First-principles data

As$_2$OSe$_2$ in C2/m; HSE06+D3(BJ); hole mass (harmonic mean over directions) 0.485 m_e; highest zone-centre vibration of the computed cell 678.2 cm⁻¹
AgZn$_3$InSe$_5$ in P1; GGA-PBEsol; hole mass (harmonic mean over directions) 0.193 m_e